Computed values

| Crystal | Space group | System | Method | E_vac − EF [eV] |
|---|---|---|---|---|
| Zr2VSi2 | P4/mbm | (1 0 0) surface plane, 9.9 Å thick | SOGGA | 3.71 |
| ScPt2In | P4/mmm | (1 1 0) surface plane, 21.9 Å thick | HSE | 4.32 |
| NdRu2Ge2 | I4/mmm | (1 0 0) surface plane, 8.4 Å thick | vdW-DF2 | 4.09 |
| Nb2Ni | I4/mcm | (1 0 0) surface plane, 12.3 Å thick | r²SCAN | 3.58 |